DFT results

1. amorphous InGaZnO4 of low density (5.24 g/cm³), Zn atom (neighbours O at 1.96, 2.00, 2.01 and 2.06 Å; nearest metal In at 3.00 Å; 5.05 Å from the defect) at an O vacancy holding one H (charge 0; as H on metal; the missing O was bonded to 2 In and 1 Ga; nearest metals Ga at 1.9 Å, In at 2.3 Å, In at 2.4 Å, In at 2.9 Å and Ga at 3.2 Å): r2SCAN (remark: a learned potential made the glass; this form is never the stable one in HSE06) net s spin on the atom (in its PAW sphere) 0.007 electrons, net p spin on the atom (in its PAW sphere) 0.005 electrons, net d spin on the atom (in its PAW sphere) 0.002 electrons
2. amorphous Ga2O3, Ga atom (neighbours O at 1.80, 1.82, 1.83 and 1.85 Å; nearest metal Ga at 3.00 Å; 4.55 Å from the defect) at an O vacancy holding one H (charge 0; as H on metal; the missing O was bonded to 3 Ga; nearest metals Ga at 1.6 Å, Ga at 1.8 Å, Ga at 2.3 Å, Ga at 3.3 Å and Ga at 3.7 Å): r2SCAN (remark: a learned potential made the glass; this form is never the stable one in HSE06) net s spin on the atom (in its PAW sphere) 0.006 electrons, net p spin on the atom (in its PAW sphere) 0.005 electrons, net d spin on the atom (in its PAW sphere) 0.001 electrons
3. amorphous multicomponent oxide with In, Ga and Zn cations in a mole ratio of 4:2:3, In atom (neighbours O at 2.02, 2.06, 2.14, 2.15 and 2.25 Å; nearest metal In at 3.26 Å; 4.81 Å from the defect) at an O vacancy with one H 3.5 Å away (charge 0; as H on metal; the missing O was bonded to 1 In, 1 Ga and 2 Zn; the metals nearest to the vacant site are In at 1.7 Å, In at 2.2 Å, In at 2.3 Å, Zn at 2.9 Å and Ga at 3.4 Å): HSE06 on r2SCAN geometries (remark: a learned potential made the glass; this form is never the stable one in HSE06) net s spin on the atom (in its PAW sphere) 0.003 electrons, net p spin on the atom (in its PAW sphere) 0.002 electrons, net d spin on the atom (in its PAW sphere) 0.001 electrons
4. amorphous gallium-zinc oxide (1:1 Ga:Zn), Ga atom (neighbours O at 1.82, 1.82, 1.86 and 1.91 Å; nearest metal Zn at 3.08 Å; 4.43 Å from the defect) at an O vacancy (charge +1; the missing O was bonded to 2 Ga and 1 Zn; nearest metals Ga at 1.6 Å, Ga at 2.0 Å, Zn at 2.4 Å, Zn at 3.1 Å and Zn at 3.2 Å): r2SCAN (remark: a learned potential made the glass; this form is never the stable one in HSE06) net s spin on the atom (in its PAW sphere) 0.002 electrons, net p spin on the atom (in its PAW sphere) 0.003 electrons, net d spin on the atom (in its PAW sphere) 0.001 electrons
5. amorphous gallium-zinc oxide (1:2 Ga:Zn), Zn atom (neighbours O at 1.90, 1.93 and 1.99 Å; H at 1.71 Å; nearest metal Zn at 2.90 Å; 1.71 Å from the defect) at an O vacancy holding one H (charge 0; as H on metal; the missing O was bonded to 1 Ga and 2 Zn; nearest metals Zn at 1.7 Å, Ga at 1.9 Å, Zn at 2.3 Å, Zn at 3.2 Å and Zn at 3.4 Å): HSE06 on r2SCAN geometries (remark: a learned potential made the glass; it may ionize in a larger cell; this form is never the stable one in HSE06) net s spin on the atom (in its PAW sphere) 0.010 electrons, net p spin on the atom (in its PAW sphere) 0.014 electrons, net d spin on the atom (in its PAW sphere) 0.006 electrons
6. amorphous multicomponent oxide with In, Ga and Zn cations in a mole ratio of 4:1:1, Ga atom (neighbours O at 1.89, 1.91, 1.93 and 2.05 Å; nearest metal Ga at 2.86 Å; 1.9 Å from the defect) with the most spin in its sphere at an O vacancy with one H 2.0 Å away (charge 0; as H on metal; the missing O was bonded to 3 In and 1 Zn; the metals nearest to the vacant site are In at 1.9 Å, Ga at 1.9 Å, In at 2.5 Å, In at 3.0 Å and Zn at 3.0 Å): HSE06 on r2SCAN geometries (remark: a learned potential made the glass; the structure isn't a minimum in HSE06; it may ionize in a larger cell; this form is never the stable one in HSE06) net s spin on the atom (in its PAW sphere) 0.060 electrons, net p spin on the atom (in its PAW sphere) 0.079 electrons, net d spin on the atom (in its PAW sphere) 0.011 electrons
7. amorphous gallium-zinc oxide (5:1 Ga:Zn), O atom (neighbours Ga at 1.84 Å (which has 4 O), Zn at 1.87 Å (4 O), Ga at 1.91 Å (3 O); 2.93 Å from the defect) at an O vacancy holding one H (charge 0; as H on metal; the missing O was bonded to 3 Ga; nearest metals Ga at 2.0 Å, Ga at 2.0 Å, Ga at 2.1 Å, Ga at 3.2 Å and Ga at 3.4 Å): HSE06 on r2SCAN geometries (remark: a learned potential made the glass; it may ionize in a larger cell; this form is never the stable one in HSE06) net s spin on the atom (in its PAW sphere) 0.017 electrons, net p spin on the atom (in its PAW sphere) 0.035 electrons